{"compound": "low-density a-InGaZnO4 (ρ = 4.75 g/cm³)", "system": "O atom (bonded to 3 In; 3.63 Å from the defect) at an O vacancy (charge 0; the missing O was bonded to 3 In and 1 Ga; nearest metals In at 1.6 Å, In at 2.2 Å, In at 2.5 Å, Ga at 2.6 Å and Zn at 3.4 Å)", "method": "r²SCAN", "remark": "such values missed their lab check; a learned potential made the glass", "¹⁷O NMR quadrupolar coupling parameter C_Q [MHz]": 4.23, "EFG asymmetry parameter η": 0.51}